[ωB97M-V/SMD//B3LYP-D4 with no outer waters] aqueous conversion of [Hg(C3H2O4)2(H2O)]²⁻ (distorted seesaw, singlet, ligand bound by 3 carboxyl O) to [Hg(C3H2O4)2(H2O)2]²⁻ (trigonal bipyramidal, singlet, ligand bound by 3 carboxyl O), balanced by liquid water; ligand, in any protonation state: malonate (remark: not checked against measurements): standard Gibbs energy change at 25 °C = 12.9 kJ/mol
[harmonic transition-state theory on rev-vdW-DF2] dissociation of adsorbed IrO2 into adsorbed IrO and O on Ir(100) (remark: this method missed its lab check on barriers): log10 of the forward rate constant in s⁻¹ (200 °C) = 9.0, log10 of the forward rate constant in s⁻¹ (300 °C) = 9.7, log10 of the forward rate constant in s⁻¹ (400 °C) = 10.2, log10 of the backward rate constant in s⁻¹ (300 °C, per site at unit coverages) = 3.0
[G0W0@ωB97X-D3(BJ)//ωB97X-D3(BJ)] gaseous GeCpCl3, name: trichloro(cyclopentadienyl)germane: binding energy of occupied level 7 (counted from the highest, with levels of like energy grouped) = 13.6 eV, binding energy of occupied level 8 (counted from the highest, with levels of like energy grouped) = 14.1 eV, binding energy of occupied level 9 (counted from the highest, with levels of like energy grouped) = 14.2 eV, binding energy of occupied level 10 (counted from the highest, with levels of like energy grouped) = 14.4 eV, binding energy of occupied level 11 (counted from the highest, with levels of like energy grouped) = 15.0 eV, binding energy of occupied level 12 (counted from the highest, with levels of like energy grouped) = 17.7 eV
[transition-state theory on r2SCAN+rVV10] otherwise Cl-passivated Si(001)-2×1 surface with rebonded SB steps, reaction H* + H* → H2(g) (recombinative desorption) at two neighbouring rebonded atoms at a step's foot (Si-H and Ge-H), 4.73 nm² cell (remark: this method missed its lab check on barriers): log10 of the rate constant of crossing the barrier in s⁻¹ (400 °C) = -0.5, log10 of the rate constant of crossing the barrier in s⁻¹ (600 °C) = 2.9, log10 of the rate constant of crossing the barrier in s⁻¹ (800 °C) = 5.1, log10 of the rate constant of crossing the barrier in s⁻¹ (1000 °C) = 6.6
[DFT (r2SCAN)] additional C atom in a-Ti47N33O20, in one cell, at the highest saddle of the easiest endless path, with nearby atoms N 1.38, Ti 1.97, Ti 1.98, Ti 2.02 Å away (remark: a learned potential made the glass; no mode is imaginary here, as the unstable one also moves the host): vibrational frequency of C in the fixed host (lowest of three modes) = 186 cm⁻¹, vibrational frequency of C in the fixed host (middle of three modes) = 760 cm⁻¹, vibrational frequency of C in the fixed host (highest of three modes) = 956 cm⁻¹
[rev-vdW-DF2] solid Gd(thd)3(bipy), molecular crystal, space group P-1, 2 formula units per primitive cell, hypothetical packing copied from the Dy analogue: density = 1.347 g/cm³, lowest optical phonon wavenumber at Γ = 27 cm-1
[rev-vdW-DF2] (CH3)2NNH2* → CH3N(CH2)NH2* + H* on Ru(0001) already carrying 2.9 × 10¹⁴ PF3/cm², 1.02 nm² cell (remark: this method missed its lab check on clean surfaces' barriers; any barrier to entering the layer is left out): energy of the transition state relative to the gas-phase reactant = -1.45 eV
[optB88-vdW//rev-vdW-DF2] TiSi2(s) deposition via Ti(N(CH3)2)4(g) + 2 SiH3N(CH3)2(g) → TiSi2(s) + 4 HN(CH3)2(g) + 2 CH3NCH2(g) + 2 H2(g) (remark: this method missed its lab check, putting depositions too far uphill): electronic reaction energy = 3.31 eV, reaction free energy with each gas at 1 bar (200 °C) = 0.09 eV, reaction free energy with each gas at 1 bar (300 °C) = -0.55 eV, reaction free energy with each gas at 1 bar (400 °C) = -1.20 eV